DFT results

Calculations on acetylacetone (enol) adsorbed on hydroxylated wurtzite ZnO(0001), with 5.6 bridging OH per nm² (coverage 0.92 per nm², intact) with r2SCAN+rVV10 (remark: the slab has an unscreened polarization field; at best metastable, as a reacted form is lower in r2SCAN+rVV10; a bond of the surface opens) yield a largest adsorption-induced change in O-H bond length of -0.028 angstrom.